| Crystal | Space group | Theory | Remark | Energy of mixing from K4Sb3 and K4P3 in the Cmcm structure [meV/atom] |
|---|---|---|---|---|
| orthorhombic ordered K4Sb0.5P2.5 | Amm2, No. 38 | r2SCAN+D3(BJ) | doubtful: it includes the strain energy of another functional's geometry | 24.48 |